* monoclinic GaBiO3 [Cm]: r²SCAN static dielectric constant 35.7
* triclinic yttrium tungstate [P-1]: r²SCAN0 static dielectric constant 7.3
* tetragonal NbZrMnK5O5F6 [P4]: PBEsol+U static dielectric constant 36.5
* orthorhombic Al2InAuPd2Ti3Li2 [Imm2]: B3LYP static dielectric constant 32.2